SrNb4O6 (P4/mmm) was studied in r²SCAN, where its theoretical density equals 6.52 g/cm3, its E_compound − E_competing phases equals 12 meV per atom, its atomization energy per atom equals 6.69 eV/atom and its N(EF) equals 0.21 per eV per atom.
Within the study of a defect (r2SCAN, against HSE06's band edges), a Pd substitutional on Na (Pd_{Na}) in tetragonal NaB3 (P4/mbm) is found to have a defect formation energy at mid-gap under the most favorable growth conditions of 1.71 eV and a mid-gap defect formation energy minimised over sites and allowed chemical potentials of 1.71 eV.